AgHg$_2$GaTe$_4$ (I$\bar{4}$2m), (001) biaxial strain, ε = -0.75% by r2SCAN meta-GGA => out-of-plane strain normal to (001) 0.997 %
Fe$_2$MnB$_2$ (P4/mbm) by DFT (PBEsol) => min. optical phonon freq. at Γ (imag. as negative) 133.8 cm-1
KH$_2$PO$_3$S (Cm), (001) biaxial strain, ε = +1% by DFT (PBEsol) => energy relative to the unstrained structure 0.422 meV atom⁻¹, average in-plane stress (σ$_{xx}$ + σ$_{yy}$)/2 (tensile > 0) 0.748 GPa
Pt3Co7 (Amm2) by MACE-MPA-0 (machine-learned potential) (remark: without LO-TO splitting) => highest-frequency Γ mode without LO–TO splitting 219 cm-1
MnNi$_2$Ga (P4/mmm) by HSE06 hybrid DFT => total magnetic moment per atom 1.22 μB/atom [experimental value: MnNi2Ga (phase not stated): saturation moment per atom = 1.04 μB (ground-state moment)]
Ni3Ti-type TiPt$_3$, (10$\bar{1}$0) biaxial strain, ε = +0.5% by DFT (PBEsol) => D(E) averaged from about 0.4 eV below to about 0.4 eV above E$_F$ 0.548 states/eV per atom, energy relative to the unstrained structure 0.959 meV atom⁻¹, average in-plane stress (σ$_{xx}$ + σ$_{yy}$)/2 (tensile > 0) 2.297 GPa
TlZnSbBr$_6$ (P312) by vdW-DF3-opt2 => mean atomic volume 33.3 Å³/atom
Pt$_4$Rh (I4/m) by optPBE-vdW => D(E) averaged from about 0.2 eV below to about 0.2 eV above E$_F$ 1.995 states/eV per atom
LuVO$_3$ perovskite by DFT (PBEsol) => mean atomic volume 10.7 Å³/atom
HfZrO$_4$ (HZO) (P$\bar{4}$m2), (001) biaxial strain, ε = +2.4% by rev-vdW-DF2 => energy relative to the unstrained structure 22.03 meV atom⁻¹, average in-plane stress (σ$_{xx}$ + σ$_{yy}$)/2 (tensile > 0) 12.62 GPa
Ti$_3$S$_2$SeTe$_3$ (R3) by DFT-LDA => D(E) averaged from about 0.2 eV below to about 0.2 eV above E$_F$ 0.472 states/eV per atom
Cd$_5$ZnS$_5$Te (P3m1) by Stillinger-Weber (force field) => Hill shear modulus 35.86 GPa, Young's modulus E in the Hill approximation 91.32 GPa, elastic constant C$_{11}$ 121.2 GPa, elastic constant C$_{12}$ 44.74 GPa, elastic constant C$_{13}$ 39.02 GPa, elastic constant C$_{33}$ 116.9 GPa